Simulation summary

With hybrid DFT (HSE06), we obtain for Si substituting for Ge in CaGeP2O8 [C2/c] (1 in 4) a lattice constant a of 15.83 Å, a lattice constant b of 5.045 Å, a cell length c of 7.806 Å, an average distance from the impurity site to the 6 nearest atoms of 1.779 Å and a relative change in volume per atom of -1.073 %.

Calculations on W2VNb [F-43m] with MACE-MPA-0 (machine-learned potential) yield an E_f of -0.07 eV/atom.

Calculations on B_i⁰ in TiHf5N6 [R32] (48-atom supercell) with DFT (PBEsol) yield a density of states N(E) averaged over approximately E_F ± 0.4 eV of 0.279 states/eV per atom.

With AM05, we obtain for the (100) Ru2BaGe2 surface [Fddd] (9.5 Å slab) a computed E_g of 0.00 eV.